Within DFT (PBE), orthorhombic MnFe2 (space group Fmmm) (-1.6% biaxial strain in the (010) plane) is found to have a d_max from Fe to its first coordination shell of 2.441 Å and an out-of-plane strain normal to (010) of 1.297 %. orthorhombic FeCo2Sn3 (space group Cmmm) (+0.5% uniaxial strain along [100]) was studied in DFT (PBEsol), where its d_max from Fe to its first coordination shell equals 2.640 Å and its average transverse strain equals -0.129 %. Within DFT (PBEsol), rhombohedral TiBiFe2O6 (space group R3) (+1.6% uniaxial strain along [1-100]) (remark: not the ground state; doubtful: the result may have an error that comes from the set-up or the analysis) is found to have a d_max from Fe to its first coordination shell of 2.198 Å. Within DFT (LDA), monoclinic RuFeTe4 (space group P2/m) (-1% uniaxial strain along [010]) is found to have a d_max from Fe to its first coordination shell of 2.523 Å and an average transverse strain of 0.266 %.